## uncoated ZrN(100) substrate, ordered monolayer of the amine C18H39N (R-NH2 → RNH2*, R = octadecyl), Γ = 3.82 molecules nm⁻², 2/cell
optB88-vdW on rev-vdW-DF2 geometries results
remark: not checked against measurements
grafting energy per molecule from the vapour onto the ungrafted surface (favourable when negative): -3.12 eV

## amorphous Si3N4 functionalized with NH2 (4.3/nm²) and NH (4.3/nm²), etch step (*N)3Si(NH2) + HF(g) → (*N)2SiF(NH2) + *NH (HF breaking the Si-N back bond), scission of the 1.79 Å bond at the Si with starting Si-N bonds of 1.73, 1.73, 1.79 and 1.79 Å, in-plane cell area 1.16 nm²
transition-state theory on rev-vdW-DF2//r2SCAN+rVV10 results
remark: r2SCAN+rVV10 missed its lab check on barriers; a higher saddle may lie on the way; its edge-sharing tetrahedra may be unusually reactive; one patch of a glass that a learned potential made; one site of one small amorphous model; the surface is metastable, as it has a lower form
log10(k/s⁻¹) for barrier crossing from the adsorbed state at 25 °C: -2.9
log10(k/s⁻¹) for barrier crossing from the adsorbed state at 250 °C: 3.4
log10(k/s⁻¹) for barrier crossing from the adsorbed state at 600 °C: 6.8

## clean Ru(0001), band of the bend of CH bonded to two C and Ru (the 3rd highest in wavenumber of 7 such; 2 modes per cell) at the reacting site after the step RuCp2 → Ru(C5H5)* + C5H5*, computational cell 1.0 nm² in area
GGA-PBEsol results
remark: not checked against measurements; the product may have lower forms
IR intensity per cell with the field normal to the surface: 0.0 km/mol

## monoclinic HfO2, substitutional Pd impurity at the Hf site (Pd_Hf), -1 charge state, S = 1/2, symmetry close to C1
r2SCAN on HSE06 geometries results
total spin population on the Hf atoms: 0.03 electrons
total spin population on the O atoms: 0.33 electrons
total spin population on the Pd atoms: 0.65 electrons